Simulation summary

Within HSE06+D3(BJ), Ga6AlInSe4S4 [#8] (remark: doubtful: it includes the strain energy of another functional's geometry) is found to have a mixing energy relative to Ga3AlSe2S2 and Ga3InSe2S2 in the P3m1 structure of -6.467 meV atom⁻¹.